DFT results

rhombohedral ordered Mg0.2Zn0.8O (space group R-3m, No. 166), ε_biax = -1.5% in the (0001) plane by rigid-ion Morse (force field) → total energy per atom referenced to zero strain 5.111 meV atom⁻¹, mean in-plane stress σ∥ (positive = tensile) -6.155 GPa
orthorhombic ordered InSbP0.5As1.5 (space group Pmm2, No. 25), +2.25% [010]/[001] shear strain by PBEsol → total energy per atom referenced to zero strain 0.368 meV atom⁻¹, shearing stress (τ) 0.190 GPa
cubic CaF2 (space group Fm-3m, No. 225), uniaxial strain ∥ [110]: +1.5%, transverse dimensions constant by PBE+D3(BJ) → total energy per atom referenced to zero strain 0.833 meV atom⁻¹, uniaxial stress (+ tensile, − compressive) 1.905 GPa
zinc-blende CdSe (space group F-43m, No. 216), +0.75% [001]/[110] shear strain by r²SCAN → total energy per atom referenced to zero strain 0.112 meV atom⁻¹, shearing stress (τ) 0.170 GPa